First-principles data

1. orthorhombic InAlO3 (Cmc21): DD-r2SCANH+SOC theoretical band gap 5.64 eV
2. ferroelectric orthorhombic HfO2, at 2.5 GPa: DFT-r2SCAN lowest optical phonon at the zone centre (negative if imaginary) 127.5 cm⁻¹, mean lattice thermal conductivity at 300 K 13.24 W/(m K), mean lattice thermal conductivity at 300 K with a single isotope of each element 13.29 W/(m K); vs measured: HfO2 (phase not stated) at ambient pressure: thermal conductivity = 1.73 W/(m K) (ceramic, density 9.0 g/cm3)
3. Na2PbGeSe4 (Cm), +2.25% biaxial strain in the (010) plane, other dimensions held: DFT-PBEsol lowest optical phonon at the zone centre (negative if imaginary) 29.04 cm⁻¹
4. tetragonal WNi3Cu2 (P4/mmm): DFT-PBEsol density of states within about 0.2 eV of the Fermi level 0.807 states/eV per atom, shear modulus (Hill average) 84.33 GPa, Young's modulus (Hill average) 224.3 GPa, elastic constant C11 347.1 GPa, elastic constant C12 131.6 GPa, elastic constant C13 198.2 GPa